Computed values

Cu15Ni in P-6m2, #187, neutral Cu vacancy defect (site 1 of 5), 48-atom cell; r²SCAN; average displacement of first-nearest-neighbor atoms away from the defect site: -0.023 Å; largest displacement of a host atom: 0.026 Å
CsSbSn(110) slab in C2/m, #12, 8.4 Å film; r²SCAN; valence band maximum below the vacuum level: 3.7 eV
BaF12Rh2 in P-1, #2; r²SCAN+D3(BJ); largest single-site spin moment (m_max): 1.056 μB
Mn3NPt in P-4m2, #115, neutral Mn vacancy defect (site 1 of 2), 40-atom cell; r²SCAN; average displacement of first-nearest-neighbor atoms away from the defect site: 0.049 Å; largest displacement of a host atom: 0.157 Å
F4Tl2Zn(100) slab in I4/mmm, #139, 4.1 Å film; HISS; conduction band minimum below the vacuum level: 1.9 eV
C4SiTaZr2(11-20) slab in P3m1, #156, 5.1 Å film; HSE06; density of states within about 0.2 eV of the Fermi energy: 0.228 states/eV per atom
Ba3Mg2Zn in P4/mmm, Cd substituting for Zn, 1 in 4; SevenNet-l3i5 (machine-learned potential); substitution energy: -0.3 eV
Cd3Hg2STe4(11-20) slab in R3m, #160, 9.0 Å film; PET-OMat-S (machine-learned potential); surface energy σ: 0.1 J/m²
AlGa2Rh4Y in R-3m, #166, neutral Rh antisite on the Ga site, 32-atom cell, from the pure elements; r²SCAN+SOC (remark: doubtful: it includes the strain energy of another functional's geometry); formation energy: 1.7 eV
Nb2Se7TeW2 in P1, #1; GFN1-xTB (tight binding); density of states within about 0.4 eV of the Fermi energy: 0.629 states/eV per atom
β-As2Te3 in R-3m, Pb substituting for Te (3-fold site), 1 in 21; optB88-vdW; calculated highest occupied to lowest unoccupied eigenvalue gap: 0.000 eV
Al2As3Ga2P in Cm, #8, neutral Ga vacancy defect (site 3 of 3), 32-atom cell, from the pure elements; LDA (remark: doubtful: it includes the strain energy of another functional's geometry); formation energy: 4.0 eV
Ge3SSe2 in Amm2, #38; HSE06; calculated band gap: 0.0 eV
RhSi3Y3 in P-1, #2, neutral Y self-interstitial, 28-atom cell; HSE06; density of states within about 0.4 eV of the Fermi energy: 0.393 states/eV per atom
titanium orthosilicate (TiSiO4) in P6_3mc, #186; PBEsol+U; V/N: 21 Å^3/atom
IrTa, (101) film, about 11 Å thick ({210} on the underlying cubic axes), with Rh for the outermost Ir; mBEEF; density of states within about 0.2 eV of the Fermi energy: 0.907 states/eV per atom
MnTe4Ti in P-3m1, #164, Sb-on-Te substitution (next to 3 Ti), 1 in 16; rVV10; density of states within about 0.4 eV of the Fermi energy: 0.625 states/eV per atom; spin polarisation near the Fermi level: -11.24 %; total magnetic moment per cell: 11.13 μB; largest single-site spin moment (m_max): 3.081 μB
ordered InP0.5Sb0.5(100) slab in C2, #5, 17.5 Å film; PBEsol; conduction band minimum below the vacuum level: 4.2 eV
Mg8LaSb6 in R-3, (10-11) surface, 13.3 Å film; HSE06; workfunction: 3.8 eV
OSSi2Sr6 in C2/m, #12; PBEsol; mean separation ⟨d⟩ between oxygen and its 6 closest neighbors: 2.575 Å; mean separation ⟨d⟩ between sulfur and its 6 closest neighbors: 2.835 Å
YZr5Zn6 in Immm, (001) surface, 21.2 Å film; WC; calculated band gap: 0.0 eV
Fe13Sn2Ge in P4/mmm; PET-OMat-S (machine-learned potential); ΔHf: 0.0 eV/atom
HfPdSi in P21/m; r²SCAN; shortest interatomic distance: 2.450 Å
wolframite-type scandium tantalate, As-on-O substitution (next to 2 Sc and 1 Ta), 1 in 16; r²SCAN; total magnetic moment per cell: 1 μB; largest single-site spin moment (m_max): 0.405 μB